Computed values

BeF5Lu in No. 62 by r²SCAN (remark: without LO-TO splitting) → top optical phonon 950 cm⁻¹